[r2SCAN meta-GGA] In2Ga2Al [P4/mbm, #127]: optical dielectric constant (real part, 633 nm) = -43, absorptive part ε_2 of the complex permittivity for 633 nm light = 23
[HSE06 hybrid DFT] BaBiO(AsO4) [C2/m]: calculated E_g (direct) = 4.55 eV, calculated band-gap energy (incl. SOC) = 4.03 eV, calculated direct band gap with SOC = 4.28 eV
[r²SCAN+U] NiGeF6 [P-31c, #163]: mean Ni Bader volume = 8.8 Å³, mean Ge Bader volume = 5.4 Å³, mean F Bader volume = 12.4 Å³
[r2SCAN meta-GGA] LiLaCd2O4 [Cmcm, #63]: c-axis hole effective mass = 1.1 m₀, hole effective mass along [100] = 2.4 m₀, hole effective mass along the b axis = 18 m₀